DFT results

When TlPtF6 [No. 148] is calculated with DFT-r2SCAN, the electron eff. mass (ab plane) is 9.8 m_0 and the electron effective mass along c is 15 m_0.

We ran r²SCAN+U on Ti2TaO6 [No. 12] and found that its electron effective mass along an axis tilted 17 degrees from [10−1] is 1.2 m_0, its electron mass parallel to the b-axis is 1.6 m_0 and its electron effective mass along an axis tilted 23 degrees from [101] is 1.6 m_0.

When ordered Sr0.5Ca0.5NpO4 [No. 13] is calculated with DFT-r2SCAN, the electron effective mass along c is 4.6 m_0 and the electron mass parallel to the b-axis is 10 m_0.

When Tl2HgNpI6 [No. 146] is calculated with r²SCAN+rVV10, the electron eff. mass (ab plane) is 13 m_0 and the electron effective mass along c is 25 m_0.

We ran r²SCAN+rVV10 on C8H4Cu3IN8 [No. 12] and found that its electron mass parallel to the b-axis is 3.4 m_0, its electron effective mass m* along a direction tilted 10° from the reciprocal axis a* is 9.7 m_0 and its electron effective mass along a direction 10° from [001] is 18 m_0.

We ran r²SCAN+rVV10 on Li2ZrI6 [No. 148] and found that its electron eff. mass (ab plane) is 1.7 m_0 and its electron effective mass along c is 8.9 m_0.

When Sr6BiAl(BO3)6 [No. 148] is calculated with DFT-r2SCAN, the electron eff. mass (ab plane) is 6.0 m_0 and the electron effective mass along c is 4.6 m_0.

We ran r²SCAN+U+rVV10 on NaFe2Cl6 [No. 5] and found that its electron effective mass along c is 8.0 m_0.

We ran DFT-r2SCAN on AgF2 [Cmce] and found that its electron mass parallel to the a-axis is 0.70 m_0, its electron effective mass along c is 7.9 m_0 and its electron mass parallel to the b-axis is 23 m_0.

We ran DFT-r2SCAN on Li2HgHfF8 [No. 82] and found that its electron eff. mass (ab plane) is 0.98 m_0 and its electron effective mass along c is 0.96 m_0.

When SrAgCuSe2 [No. 12] is calculated with DFT-r2SCAN, the electron mass parallel to the b-axis is 0.13 m_0, the electron effective mass along a direction 3° from [001] is 0.19 m_0 and the electron effective mass m* along a direction tilted 3° from the reciprocal axis a* is 0.26 m_0.

We ran r²SCAN+rVV10 on C16H17NO3S [No. 2] and found that its electron effective mass m* along a direction tilted 23° from the reciprocal axis a* is 8.5 m_0, its electron effective mass along an axis tilted 7 degrees from [011] is 15 m_0 and its electron effective mass along an axis tilted 15 degrees from [1−11] is 23 m_0.

We ran r²SCAN+rVV10 on C4H16B2N2 [P-1] and found that its electron effective mass m_e* (21° off the b-axis) is 0.94 m_0, its electron effective mass along a direction 12° from [001] is 1.3 m_0 and its electron effective mass m* along a direction tilted 7° from the reciprocal axis a* is 6.0 m_0.

We ran DFT-r2SCAN on NaAgBe2Cl6 [No. 15] and found that its electron effective mass m* along a direction tilted 13° from the reciprocal axis a* is 0.46 m_0, its electron mass parallel to the b-axis is 0.52 m_0 and its electron effective mass along a direction 13° from [001] is 0.82 m_0.

We ran r²SCAN+U on TlTiF4 [No. 15] and found that its electron effective mass along an axis tilted 24 degrees from [10−1] is 5.9 m_0, its electron mass parallel to the b-axis is 7.7 m_0 and its electron effective mass along an axis tilted 22 degrees from [101] is 13 m_0.

When ordered In0.5Al0.5N [No. 33] is calculated with DFT-r2SCAN, the electron effective mass along c is 0.21 m_0, the electron mass parallel to the b-axis is 0.22 m_0 and the electron mass parallel to the a-axis is 0.24 m_0.

When CaInAlF6 [No. 149] is calculated with DFT-r2SCAN, the electron eff. mass (ab plane) is 0.91 m_0 and the electron effective mass along c is 1.2 m_0.

When C6H16AuBF4N4 [No. 15] is calculated with r²SCAN+rVV10, the electron effective mass along c is 0.26 m_0.

When Rb4Br3F [No. 13] is calculated with r²SCAN+rVV10, the m_e* (⊥ bc) is 0.40 m_0, the electron mass parallel to the b-axis is 0.41 m_0 and the electron effective mass along c is 0.41 m_0.

We ran r²SCAN+rVV10 on BaSr2Sb2 [P-3m1] and found that its electron eff. mass (ab plane) is 0.66 m_0 and its electron effective mass along c is 0.69 m_0.

When C10H14N8O5 [No. 59] is calculated with r²SCAN+rVV10, the electron effective mass along c is 2.2 m_0, the electron mass parallel to the a-axis is 15 m_0 and the electron mass parallel to the b-axis is 20 m_0.

We ran DFT-r2SCAN on KBi2CuS4 [No. 36] and found that its electron mass parallel to the a-axis is 0.17 m_0, its electron mass parallel to the b-axis is 0.50 m_0 and its electron effective mass along c is 2.3 m_0.

When BiPdSbO6 [No. 149] is calculated with DFT-r2SCAN, the electron eff. mass (ab plane) is 0.62 m_0 and the electron effective mass along c is 0.68 m_0.

We ran DFT-r2SCAN on Rb2In2SnO6 [C2/m] and found that its electron mass parallel to the a-axis is 0.31 m_0, its electron mass parallel to the b-axis is 0.31 m_0 and its electron effective mass perpendicular to the ab plane is 0.45 m_0.